Crystal & Symmetry & System & Functional & Result \\
\hline
CaIrPtSiGe & Pmm2 & 1 + 1 superlattice & r2SCAN meta-GGA & density 9.947 g/cm³; mean distance to the nearest neighbour 2.588 Å; lattice constant a 4.149 Å; lattice constant b 4.154 Å; lattice constant c 10.23 Å; mean distance from Si to its 4 nearest neighbours 2.437 Å \\
orthorhombic ruthenium silicide (Ru2Si) & Pnma & - & r²SCAN+D3(BJ) & theoretical band gap 0.0 eV \\
monoclinic BiSbTe2Se2 & C2/m & 2/2 superlattice & PET-MAD-S 1.6 (machine-learned potential) & volume 34 Å³/atom \\
tetragonal Pd-Rh-Al compound PdRhAl4 & P4/nmm & 2/2 superlattice & HSE06 hybrid DFT & theoretical band gap 0.0 eV \\